{"formula": "MoSi2", "case": "[1-10]-oriented step edge on the (110) face, C11b structure, unreconstructed, one layer high", "xc": "LDA on rescaled PBEsol geometries", "remark": "the same calculation in r2SCAN+rVV10 missed its lab check; not converged with the slab's thickness or the k-mesh", "isolated-step energy per unit length (extrapolated from terrace widths of 7.8 to 15.6 Å) [meV/Å]": 39.9}